Simulation summary

Calculations on Ir3ThB in Pm-3m, #221 with DFT-r2SCAN yield a rigidity modulus of 58 GPa and a Young modulus of 161 GPa.
With DFT-r2SCAN, we obtain for ZnHg3Mg4Li8P8 in P-4m2, #115 a rigidity modulus of 43 GPa and a Young modulus of 103 GPa.
Calculations on ScSbO4 in I4_1md, #109 with DFT-r2SCAN yield a rigidity modulus of 95 GPa and a Young modulus of 245 GPa.
With r²SCAN+rVV10, we obtain for CdAsP in I2_12_12_1, #24 a rigidity modulus of 25 GPa and a Young modulus of 65 GPa.